Calculated properties

Within r2SCAN+rVV10, the reaction AlCl3(g) + NH2* → NH(AlCl2)* + HCl(g) (exchange with a surface group; the two bonds swap partners) at a surface Al atom on (10-10)-oriented AlN surface, otherwise free of adsorbates (adsorbate on an adjacent N: H, cell area: 1.23 nm²) is found to have a length of the new Al-N bond in the product of 1.90 Å.
The reaction Ta-N-H* + AlCl3 → Ta-N-AlCl2* + HCl (next cycle's ligand exchange; following N-H* + TaCl5 → N-TaCl4* + HCl and then N-TaCl4* + NH3 → N-TaCl3(NH2)* + HCl and then N-TaCl3(NH2)* + NH3 → N-TaCl2(NH2)2* + HCl and then N-TaCl2(NH2)2* + NH3 → N-TaCl(NH2)3* + HCl and then N-TaCl(NH2)3* + NH3 → N-Ta(NH2)4* + HCl; the grafted Ta is bonded to one NH of the surface) on β-Si3N4(0001) with 6.0 NH2 and 6.0 NH per nm² (1.50 nm² cell) was studied in r2SCAN+rVV10, where its length of the new Al-N bond in the product equals 1.81 Å.